Simulation summary

At the ωB97X-D3(BJ) level, the gas-phase reaction Al(CH3CH(CH3)O)(CH3)2 + cyclo[NHSiH2NHSiH2] → Al(NHSiH2NHSiH2OCH(CH3)2)(CH3)2 (second reactant: a molecular model of a silazane ring of two Si; surface modeled: silicon nitride) (remark: the new group bends back onto the metal, which a surface may not allow; the bond is only partly broken in the product) shows a Hirshfeld charge of the aluminum atom in the product of 0.47 e and a net atomic charge on the product's reaction-site Si from Hirshfeld population analysis of 0.43 e.
At the HSE level, an O vacancy in amorphous In-Zn oxide (In:Zn = 1:1) (162-atom sample no. 1, Fermi level at the conduction band minimum, against ½O2) (remark: a learned potential made the glass; not checked against measurements) shows a formation energy at the most stable site in charge state 0 of 2.34 eV.